{"compound": "MgCo2As2 (magnesium cobalt arsenide)", "space_group": "Fmmm", "method": "PBEsol+DMFT", "largest lasting moment of a d shell in the paramagnet [μB]": 0.281, "largest instantaneous moment of a d shell [μB]": 1.375, "mass enhancement of the quasiparticles": 1.514}